First-principles data

Crystal	Case	Functional	Remark	Result
H at the coincidence interface of Cu(111) with Ta-terminated WC-type TaN(0001)	most stable interstitial site, one solute atom per 0.66 nm², matched at 4:3 surface cells, rotated by 30°, TaN strained by -0.6% and -0.6%	r2SCAN	not checked against measurements; an idealized interface, with no sites tried inside the TaN	solute segregation energy, referenced to an interstitial site in bulk Cu (negative values favour segregation) -0.62 eV
C at the Σ19 (331)[1-10] symmetric tilt grain boundary in fcc Cu	one solute atom per 1.11 nm²	RPBE	the same calculation in r2SCAN missed its lab check	lowest segregation energy, referenced to an interstitial site in bulk Cu (negative values favour segregation) -0.63 eV